Ni at the coincidence interface of Rh(111) with Si-terminated 3C-SiC(111), most stable site, one solute atom per 0.75 nm², matched at 4:3 surface cells, rotated by 30°, SiC strained by 0.7% and 0.7% | r2SCAN meta-GGA (remark: an idealized interface, with no sites tried inside the SiC) | minimum Ni-Rh distance from the solute 2.63 Å | Bader charge of the Ni solute 0.26 e | Hirshfeld magnetic moment of the Ni solute 0.86 μ_B | Voronoi volume VV of solute Ni 13.3 Å^3